Simulation summary

With GGA-PBE, we obtain for CuTlTe in P4/nmm a net spin moment of 0.00 μB/atom. Calculations on Co15Mn2Y2 in P63/mmc with r²SCAN yield a net spin moment of 1.67 μB/atom. With r2SCAN+rVV10, we obtain for SnZrF6 in Fm-3m a net spin moment of 0.00 μB/atom. With r²SCAN, we obtain for Ca2Co2GaSi3 in Amm2 a net spin moment of 0.00 μB/atom. Calculations on Tl2FeS5 in C2 with r²SCAN yield a net spin moment of 0.00 μB/atom. Calculations on PdCl3 in C2 with r2SCAN+rVV10 yield a net spin moment of 0.00 μB/atom. Calculations on MgB7 in Imma with r²SCAN yield a net spin moment of 0.00 μB/atom. With r2SCAN+rVV10, we obtain for BeSe2O5 in C2/c a net spin moment of 0.00 μB/atom.